First-principles data

r²SCAN predicts that a (100)-oriented surface of La-Ni-Sn compound LaNi2Sn2 (P4/nmm) (LaNi2Sn2 termination above LaNi2Sn2) has a surface energy of 1.13 J/m².

r²SCAN predicts that a (001)-oriented surface of calcium aluminum nitride Ca3AlN3 (P2_1/c) (Ca termination above N, from the bulk band edges) has an electron affinity of -0.35 eV.

r²SCAN gives a dilute Al dopant in WC-type NbN (remark: it replaces Nb; with a chemical potential of -1.63 eV for the replaced atom) a heat of solution from its element of 1.15 eV.

r²SCAN gives a (100)-oriented surface of Y-Ni-Pb compound YNiPb (Pnma) (Y termination above NiPb) a tensile surface stress averaged over directions of 1.0 N/m.

r²SCAN with HSE06 band edges gives Ho_Sr in Ba2SrSeO6 (Fm-3m) (at the allowed chemical potentials that minimize its formation energy) a formation energy with Fermi level at valence band top (charge +1) of -1.53 eV.

r²SCAN gives a (210)-oriented surface of potassium manganese oxide KMnO4 (Pnma) (O termination above O and KMnO2, from the bulk band edges) an electron affinity of 5.94 eV.

DD-RSH-CAM gives Va_S in barium lanthanum silver sulfide Ba2LaAg5S6 (C2/m) (Wyck. 4i, x/a = 0.41, y/b = 0, z/c = 0.26) (remark: further charges may be stable; From another starting structure this defect rearranged the whole cell, so a lower form exists, its energies are upper limits, and its levels may be wrong) a transition level above valence band (+2/0) of 1.20 eV and a transition level below conduction band (+2/0) of 1.46 eV.

r²SCAN predicts that a (0001)-oriented surface of molybdenum nitride MoN2 (P6_3/mmc) (N termination above Mo, from the bulk band edges) has an ionization energy of 6.72 eV.

r²SCAN+rVV10 predicts that a (101)-oriented surface of silver copper indium selenide AgCuIn2Se4 (I-42m) (Ag termination above Se and, on the other side, Se termination above In) has a mean surface energy of 0.77 J/m² and a mean tensile surface stress averaged over directions of 0.3 N/m.

r²SCAN with HSE06 band edges predicts that Va_O in radium indium oxide Ra2In2O5 (Ima2) (8c site at fractional coordinates (0.01, 0.75, 0.25), growth optimized for forming this defect) (remark: further charges may be stable) has a formation energy with Fermi level at valence band top (charge +2) of -2.88 eV, a formation energy with Fermi level at valence band top (charge +1) of -1.05 eV and a formation energy with Fermi level at valence band top (charge 0) of 0.83 eV.

r²SCAN gives an antiperovskite Fe3SnC(110) slab (Pm-3m) (a half layer of Fe termination above FeSnC) a work function of 4.30 eV.

r²SCAN predicts that a dilute Ru dopant in B2 NiAl (Pm-3m) (remark: it replaces Ni) has a heat of solution at saturation of 0.34 eV and a change of volume of 3.9 Å³ per solute atom.

r²SCAN gives a (01-12)-oriented surface of barium yttrium tungsten oxide Ba6Y2W3O18 (R-3m) (Y termination above BaO, from the bulk band edges) an electron affinity of 0.20 eV.

r²SCAN gives a high-temperature Ru2Ge3(102) slab (Ge termination above Ge and 2 Ru) a work function of 4.52 eV.

DD-RSH-CAM predicts that Sb on Ge's site in CdGeN2 (Pna21) has a transition level above valence band (+1/0) of 2.51 eV and a transition level below conduction band (+1/0) of 0.02 eV.

r²SCAN with HSE06 band edges gives Va_Be in Be5Te3Se2 (I-4m2) (lattice site 2a (0 0 0), growth environment most favourable for its incorporation) (remark: further charges may be stable) a formation energy with Fermi level in mid gap of 0.62 eV.